Simulation summary

With HSE12s, we obtain for tetragonal IOPu (No. 129) a largest local spin magnetic moment μ_spin of 4.966 Bohr magnetons.
Calculations on the (001) surface of MoInO4 (P21/c) (7.3 Å film) with TASK yield a largest local spin magnetic moment μ_spin of 0.006 Bohr magnetons.